Relaxed structures from a DFT study of Cu on Al's site at the As core of the 30° Shockley partial in AlAs (F-43m)

They can include metastable forms and reference structures, such as a clean host or a free molecule. Learned potentials proposed many of the starting structures, and made any amorphous part.

The defect in the dipole's cell (Al287As288Cu, net moment 2 μB), relaxed in r2SCAN:
576
Lattice="21.4726 -19.6914 0.9582 20.3661 19.6914 -0.876 0 0 16.0645" pbc="T T T"
As 12.512 9.415 -0.374
Al 14.848 10.224 -0.254
Al 28.768 10.245 -0.317
As 17.217 6.142 -0.204
As 24.186 6.133 -0.174
Al 19.54 6.951 -0.172
Al 26.494 6.953 -0.231
As 19.512 9.407 -0.187
As 26.465 9.406 -0.236
Al 21.832 10.221 -0.183
As 14.877 12.69 -0.232
Al 17.211 13.506 -0.156
Al 24.144 13.491 -0.179
As 21.945 2.855 -0.09
Al 17.283 3.687 -0.137
Al 24.252 3.678 -0.116
As 21.83 12.675 -0.148
As 24.16 15.939 -0.103
As 17.276 15.968 -0.07
Al 15.231 0.419 0.033
Al 22.066 0.399 0.033
Al 19.614 16.803 -0.045
As 12.989 -0.451 0.109
Al 26.91 -2.869 0.229
Al 13.001 -2.91 0.268
As 29.34 -6.959 0.387
As 31.687 -3.602 0.376
Al 10.737 -6.285 0.461
Al 31.668 -6.096 0.478
As 10.764 -3.875 0.466
As 8.399 -7.01 0.588
Al 6.094 -2.92 0.683
Al 34.046 -2.856 0.813
As 6.207 -0.498 0.891
Al 3.981 0.406 0.993
As 41.282 -0.425 1.065
Al 38.991 0.415 1.121
As 34.259 -0.396 1.196
As 4.269 2.858 1.227
Al 6.655 3.6 1.361
As 6.669 6.094 1.4
Al 34.58 3.772 1.466
As 34.592 6.214 1.506
Al 9.001 6.92 1.567
Al 11.345 10.255 1.612
As 9.512 -0.524 1.673
As 11.441 2.831 1.677
As 32.26 3.045 1.662
As 13.71 6.142 1.711
Al 29.95 7.019 1.654
As 29.938 9.46 1.673
Al 13.755 3.681 1.785
Al 27.707 3.697 1.828
As 20.707 6.134 1.844
As 27.66 6.152 1.773
Al 16.038 6.954 1.791
Al 23.022 6.951 1.834
As 16.023 9.416 1.767
As 22.993 9.406 1.822
Al 18.35 10.228 1.819
Al 25.307 10.225 1.781
As 25.301 12.677 1.812
As 18.457 2.862 1.894
As 25.414 2.859 1.898
Al 20.772 3.678 1.906
As 18.365 12.688 1.854
Al 20.689 13.508 1.871
Al 23.062 16.804 1.936
As 23.256 -0.423 2.043
As 30.121 -0.423 2.002
Al 11.731 0.401 2.018
Al 25.557 0.405 2.011
As 20.739 15.967 1.956
As 16.3 -0.411 2.097
Al 18.602 0.41 2.054
Al 32.266 0.675 2.109
As 18.771 -16.815 2.203
Al 21.094 -15.989 2.172
As 21.152 -13.527 2.248
As 21.08 -3.692 2.181
Al 16.429 -2.868 2.204
Al 23.396 -2.878 2.187
Al 16.54 -12.68 2.303
Al 23.481 -12.716 2.264
As 23.497 -10.251 2.287
As 16.534 -10.228 2.328
Al 18.85 -9.418 2.285
Al 25.826 -9.441 2.333
As 18.823 -6.961 2.265
As 25.816 -6.975 2.302
Al 14.176 -6.154 2.343
Al 21.141 -6.15 2.251
As 14.131 -3.698 2.296
As 28.104 -3.688 2.279
Al 30.434 -2.859 2.329
Al 28.143 -6.154 2.372
Al 9.527 -2.922 2.36
As 30.496 -10.286 2.474
Al 11.892 -9.438 2.458
As 11.876 -6.993 2.488
As 32.839 -6.952 2.516
Al 7.24 -6.184 2.608
Al 35.184 -6.171 2.725
As 7.243 -3.744 2.66
Cu 7.51 0.419 2.703
As 35.241 -3.704 2.807
Al 37.599 -2.894 2.903
As 2.843 -0.429 2.988
Al 0.562 0.417 3.031
As 37.823 -0.435 3.107
Al 35.548 0.406 3.181
As 7.874 2.733 3.35
As 35.685 2.874 3.435
Al 33.437 7.009 3.535
Al 10.166 3.598 3.618
As 10.196 6.087 3.6
As 12.518 9.422 3.644
Al 31.107 3.847 3.677
As 31.104 6.269 3.661
Al 12.515 6.945 3.698
Al 28.777 10.257 3.696
As 14.941 2.861 3.833
As 28.865 2.878 3.835
As 17.212 6.134 3.814
As 24.19 6.138 3.841
Al 19.536 6.949 3.846
Al 26.496 6.967 3.785
As 19.516 9.409 3.829
As 26.471 9.42 3.78
Al 14.849 10.235 3.764
Al 21.837 10.229 3.834
As 14.87 12.703 3.789
Al 24.166 13.519 3.834
As 21.945 2.857 3.923
Al 17.271 3.675 3.884
Al 24.248 3.682 3.899
As 21.848 12.689 3.867
Al 17.205 13.51 3.863
As 24.221 15.978 3.912
Al 22.089 0.403 4.039
Al 28.957 0.414 3.999
As 17.259 15.971 3.956
Al 19.594 16.803 3.975
As 19.793 -0.42 4.054
As 26.68 -0.427 4.057
Al 15.061 0.411 4.066
As 22.234 -16.814 4.174
Al 17.629 -15.983 4.226
Al 24.578 -16.003 4.191
As 17.604 -3.694 4.208
As 24.575 -3.7 4.218
Al 19.91 -2.875 4.179
As 12.723 -0.419 4.161
As 17.676 -13.521 4.297
As 24.637 -13.535 4.272
Al 19.996 -12.704 4.263
Al 26.976 -12.728 4.34
As 20.005 -10.242 4.29
Al 15.377 -9.42 4.347
Al 22.329 -9.43 4.29
As 15.352 -6.969 4.334
As 22.308 -6.969 4.268
Al 24.633 -6.161 4.295
Al 17.661 -6.149 4.275
Al 12.937 -2.87 4.285
Al 26.896 -2.878 4.255
As 26.998 -10.255 4.353
As 13.069 -10.244 4.434
As 29.341 -6.956 4.405
As 31.7 -3.611 4.397
Al 29.331 -9.437 4.457
Al 10.679 -6.118 4.471
Al 31.672 -6.106 4.495
As 10.62 -3.63 4.462
As 8.392 -6.986 4.601
Al 6.163 -2.822 4.696
As 6.419 -0.365 4.736
Al 34.071 -2.878 4.812
Al 4.107 0.403 4.966
As 41.21 -0.423 5.092
Al 32.232 0.676 5.083
As 34.374 -0.434 5.182
Al 38.923 0.418 5.159
As 4.283 2.869 5.229
Al 6.654 3.666 5.268
As 6.669 6.138 5.396
Al 34.586 3.767 5.466
As 34.593 6.209 5.524
As 32.275 3.025 5.643
Al 9.007 6.932 5.567
Al 11.347 10.261 5.629
As 11.402 2.799 5.71
As 13.698 6.123 5.732
Al 29.944 7.028 5.689
As 29.936 9.467 5.691
Al 13.737 3.655 5.815
Al 27.694 3.703 5.834
As 27.654 6.157 5.787
Al 16.03 6.945 5.808
Al 23.024 6.95 5.85
As 16.02 9.409 5.781
As 22.993 9.405 5.838
Al 18.349 10.225 5.834
Al 25.306 10.223 5.798
As 25.294 12.674 5.831
As 18.462 2.862 5.907
As 25.403 2.86 5.913
Al 20.776 3.677 5.922
As 20.709 6.133 5.86
As 18.367 12.686 5.866
Al 20.691 13.51 5.881
Al 23.065 16.813 5.93
As 16.316 -0.419 6.043
As 30.228 -0.386 5.987
Al 18.614 0.408 6.035
Al 25.518 0.405 6.048
As 20.744 15.97 5.962
As 23.228 -0.428 6.071
As 18.752 -16.813 6.224
Al 21.078 -15.986 6.188
As 21.075 -3.695 6.203
Al 16.429 -2.874 6.201
Al 23.389 -2.882 6.207
As 21.145 -13.525 6.265
Al 16.54 -12.681 6.32
Al 23.474 -12.708 6.276
As 16.533 -10.229 6.349
As 23.495 -10.245 6.302
Al 18.849 -9.42 6.304
Al 25.826 -9.435 6.35
As 18.821 -6.963 6.287
As 25.819 -6.968 6.318
Al 14.18 -6.162 6.34
Al 21.138 -6.153 6.271
As 14.132 -3.708 6.268
As 28.116 -3.675 6.294
Al 30.447 -2.833 6.339
Al 11.64 0.395 6.251
Al 11.892 -9.44 6.439
As 11.876 -6.995 6.425
Al 28.148 -6.145 6.39
As 30.499 -10.278 6.489
As 32.838 -6.949 6.538
Al 7.231 -6.192 6.626
Al 9.528 -2.993 6.607
Al 35.178 -6.156 6.749
As 7.219 -3.745 6.692
As 35.221 -3.685 6.847
Al 37.578 -2.879 6.929
As 2.851 -0.414 6.931
Al 7.326 0.437 6.902
Al 0.565 0.421 7.006
As 9.518 -0.591 7.233
As 37.733 -0.414 7.15
Al 35.437 0.452 7.278
As 7.78 2.85 7.327
As 35.658 2.902 7.467
Al 10.16 3.601 7.639
As 10.174 6.085 7.615
Al 33.428 7.014 7.552
Al 31.104 3.769 7.683
As 31.113 6.215 7.664
Al 12.505 6.939 7.713
As 12.513 9.417 7.66
Al 28.766 10.247 7.713
As 14.969 2.86 7.848
As 28.844 2.889 7.839
As 17.219 6.142 7.829
Al 26.494 6.955 7.807
As 19.515 9.41 7.846
As 26.465 9.408 7.797
Al 14.848 10.23 7.777
As 14.874 12.698 7.799
As 21.944 2.854 7.944
Al 17.285 3.686 7.898
Al 24.25 3.678 7.922
As 24.185 6.133 7.86
Al 19.542 6.952 7.862
Al 21.835 10.226 7.851
As 21.835 12.683 7.884
Al 17.209 13.511 7.874
Al 24.15 13.504 7.852
As 24.17 15.96 7.927
As 26.714 -0.418 8.045
Al 29.001 0.444 7.958
As 17.271 15.973 7.961
Al 19.607 16.807 7.985
As 12.984 -0.458 8.138
As 19.756 -0.418 8.077
Al 15.23 0.416 8.063
Al 22.063 0.398 8.066
As 22.233 -16.811 8.182
Al 17.613 -15.982 8.249
Al 24.574 -15.989 8.185
As 17.586 -3.689 8.224
As 24.58 -3.697 8.232
Al 19.897 -2.873 8.196
As 17.672 -13.521 8.317
As 24.634 -13.526 8.282
Al 19.992 -12.704 8.282
As 20.006 -10.244 8.308
Al 22.329 -9.431 8.308
As 22.311 -6.97 8.285
Al 24.634 -6.158 8.311
Al 17.65 -6.147 8.292
Al 13.008 -2.919 8.298
Al 26.9 -2.87 8.267
Al 26.972 -12.725 8.351
As 26.997 -10.254 8.37
As 13.049 -10.225 8.448
Al 15.366 -9.419 8.364
As 15.336 -6.963 8.351
As 29.34 -6.956 8.423
As 31.69 -3.604 8.416
Al 29.33 -9.436 8.473
Al 10.74 -6.297 8.483
Al 31.668 -6.094 8.513
As 10.77 -3.888 8.478
As 8.397 -7.004 8.61
Al 6.103 -2.89 8.726
Al 34.045 -2.82 8.855
As 6.149 -0.421 8.87
Al 3.909 0.439 8.994
As 41.255 -0.42 9.093
Al 38.958 0.415 9.149
As 34.199 -0.371 9.238
As 4.238 2.884 9.248
Al 6.603 3.677 9.32
As 6.656 6.142 9.42
Al 34.543 3.761 9.507
As 34.587 6.207 9.541
Al 9.001 6.928 9.592
Al 11.345 10.26 9.645
As 11.44 2.82 9.7
As 32.237 3.021 9.669
As 13.707 6.138 9.744
Al 29.954 7.012 9.69
As 29.94 9.454 9.699
As 9.587 -0.609 9.768
Al 13.761 3.677 9.819
As 27.663 6.145 9.805
Al 16.037 6.954 9.823
As 16.021 9.416 9.797
Al 25.307 10.222 9.815
As 25.299 12.676 9.843
As 18.46 2.861 9.928
As 25.419 2.857 9.933
Al 20.775 3.676 9.942
Al 27.717 3.688 9.874
As 20.708 6.133 9.878
Al 23.024 6.949 9.869
As 22.993 9.405 9.855
Al 18.349 10.23 9.851
As 18.363 12.691 9.884
Al 20.688 13.511 9.901
As 30.078 -0.432 9.97
As 20.738 15.971 9.985
Al 23.061 16.804 9.963
As 16.306 -0.415 10.125
As 23.253 -0.426 10.077
Al 11.779 0.402 10.069
Al 18.608 0.408 10.086
Al 25.555 0.401 10.052
As 18.756 -16.815 10.235
Al 21.079 -15.988 10.201
As 21.077 -3.694 10.213
Al 16.435 -2.871 10.235
Al 23.393 -2.881 10.221
As 21.145 -13.527 10.281
Al 16.532 -12.684 10.338
Al 23.473 -12.713 10.295
As 23.492 -10.25 10.321
Al 18.848 -9.42 10.318
As 18.821 -6.963 10.298
As 25.81 -6.976 10.336
Al 21.139 -6.152 10.285
As 14.137 -3.705 10.325
As 28.094 -3.695 10.312
Al 30.414 -2.839 10.349
Al 32.209 0.67 10.334
As 16.532 -10.231 10.36
Al 25.821 -9.439 10.368
Al 14.18 -6.162 10.373
Al 28.137 -6.156 10.406
Al 9.56 -3.01 10.408
As 30.496 -10.281 10.506
Al 11.895 -9.445 10.488
As 11.88 -7.001 10.513
As 32.839 -6.948 10.551
Al 7.241 -6.201 10.635
As 7.251 -3.753 10.684
Al 35.182 -6.161 10.757
As 35.238 -3.696 10.841
Al 7.492 0.412 10.764
Al 37.594 -2.884 10.936
As 2.834 -0.424 11.011
As 37.814 -0.429 11.142
Al 0.546 0.418 11.06
Al 35.518 0.381 11.231
As 7.82 2.819 11.318
As 35.666 2.862 11.47
Al 10.189 3.585 11.646
As 10.182 6.073 11.629
Al 33.433 7.008 11.569
Al 31.142 3.829 11.713
As 31.105 6.26 11.695
Al 12.509 6.936 11.73
As 12.512 9.415 11.676
Al 28.781 10.243 11.726
As 17.212 6.134 11.846
Al 26.502 6.96 11.818
As 26.473 9.414 11.811
Al 14.846 10.231 11.795
As 14.868 12.699 11.818
As 14.945 2.857 11.866
As 28.891 2.859 11.866
Al 17.274 3.675 11.916
Al 24.256 3.677 11.935
As 24.194 6.134 11.874
Al 19.536 6.949 11.878
As 19.514 9.409 11.86
Al 21.836 10.228 11.866
As 21.845 12.688 11.898
Al 17.203 13.51 11.895
Al 24.164 13.51 11.868
As 24.216 15.971 11.94
Al 28.992 0.384 12.017
As 21.951 2.856 11.958
As 17.259 15.972 11.986
Al 19.593 16.804 12.007
As 19.799 -0.42 12.089
As 26.693 -0.425 12.091
Al 15.083 0.408 12.1
Al 22.098 0.401 12.077
As 22.223 -16.812 12.204
Al 24.561 -15.991 12.223
As 17.606 -3.694 12.242
Al 19.912 -2.875 12.213
As 12.752 -0.429 12.2
Al 17.607 -15.989 12.26
As 17.672 -13.526 12.331
As 24.631 -13.529 12.307
Al 19.991 -12.706 12.298
As 20.003 -10.245 12.325
Al 22.327 -9.432 12.326
As 22.306 -6.971 12.303
Al 24.631 -6.162 12.331
Al 17.661 -6.15 12.308
As 24.574 -3.702 12.251
Al 12.954 -2.883 12.319
Al 26.893 -2.874 12.287
Al 26.967 -12.721 12.379
As 26.998 -10.251 12.389
Al 15.376 -9.422 12.38
As 15.352 -6.97 12.368
As 29.344 -6.953 12.436
As 31.704 -3.591 12.419
As 13.069 -10.244 12.469
Al 29.332 -9.433 12.491
Al 10.69 -6.147 12.506
Al 31.672 -6.085 12.524
As 10.645 -3.664 12.508
As 8.397 -7.001 12.627
Al 6.174 -2.899 12.742
As 6.43 -0.438 12.843
Al 34.084 -2.855 12.854
Al 32.285 0.669 12.93
Al 4.097 0.402 12.983
As 41.223 -0.424 13.131
Al 38.931 0.415 13.19
As 34.423 -0.442 13.275
As 4.272 2.861 13.256
Al 6.627 3.654 13.338
As 6.668 6.125 13.426
Al 34.573 3.767 13.5
As 34.597 6.212 13.557
Al 9.006 6.924 13.606
As 11.399 2.793 13.742
As 32.288 3 13.691
Al 29.952 7.018 13.721
As 29.938 9.459 13.728
Al 11.344 10.26 13.66
Al 13.737 3.654 13.845
As 13.695 6.121 13.764
As 27.662 6.147 13.821
Al 16.028 6.944 13.839
As 16.018 9.407 13.811
Al 25.305 10.216 13.829
As 18.464 2.862 13.939
As 25.418 2.857 13.949
Al 27.716 3.69 13.857
As 20.709 6.132 13.891
Al 23.024 6.947 13.88
As 22.991 9.402 13.87
Al 18.347 10.224 13.866
As 18.366 12.685 13.896
As 25.294 12.665 13.864
Al 20.691 13.508 13.914
As 30.288 -0.363 14.018
Al 20.778 3.676 13.953
As 20.746 15.969 13.992
Al 23.071 16.806 13.968
As 16.325 -0.419 14.081
As 23.246 -0.425 14.111
Al 18.62 0.408 14.07
Al 25.545 0.402 14.085
Al 21.078 -15.988 14.225
As 21.077 -3.693 14.237
Al 16.433 -2.874 14.237
Al 23.393 -2.88 14.24
As 18.752 -16.814 14.253
As 21.146 -13.527 14.299
Al 23.474 -12.711 14.318
As 23.496 -10.247 14.338
Al 18.85 -9.417 14.337
As 18.822 -6.961 14.321
Al 21.139 -6.15 14.305
As 14.136 -3.709 14.309
As 28.123 -3.673 14.322
Al 11.657 0.386 14.277
Al 16.54 -12.679 14.353
As 16.534 -10.226 14.383
Al 25.828 -9.439 14.389
As 25.822 -6.971 14.353
Al 14.181 -6.163 14.376
Al 28.15 -6.142 14.419
Al 30.447 -2.8 14.354
As 30.497 -10.284 14.52
Al 11.892 -9.442 14.476
As 11.878 -6.998 14.47
As 32.836 -6.947 14.565
Al 9.538 -3.014 14.639
Al 7.239 -6.224 14.66
As 7.235 -3.789 14.731
Al 35.179 -6.166 14.782
As 35.231 -3.7 14.877
Al 37.585 -2.881 14.963
As 2.894 -0.423 14.974
Al 0.595 0.415 15.042
Al 7.364 0.399 15.013
As 9.556 -0.615 15.22
As 37.78 -0.421 15.199
Al 35.496 0.45 15.292
As 7.783 2.826 15.365
As 35.675 2.902 15.494
As 10.173 6.078 15.649
Al 33.431 7.017 15.58
Al 10.162 3.592 15.683
Al 31.124 3.763 15.697
As 31.12 6.211 15.707
Al 12.503 6.936 15.747
As 14.967 2.863 15.879
As 28.862 2.889 15.879
Al 29.055 0.446 15.977
As 19.759 -0.416 16.112
As 26.756 -0.414 16.092
As 22.244 -16.816 16.214
Al 24.589 -16.007 16.242
Al 19.897 -2.871 16.23
Al 17.625 -15.98 16.281
As 17.678 -13.519 16.348
As 24.641 -13.541 16.318
Al 19.997 -12.702 16.315
As 20.009 -10.242 16.34
Al 22.331 -9.429 16.342
As 22.314 -6.967 16.318
Al 24.639 -6.155 16.343
Al 17.65 -6.144 16.325
As 17.587 -3.687 16.26
As 24.588 -3.693 16.265
Al 26.984 -12.75 16.402
As 27.002 -10.272 16.406
Al 15.366 -9.415 16.397
As 15.336 -6.96 16.388
As 13.049 -10.223 16.485
Al 29.331 -9.441 16.507
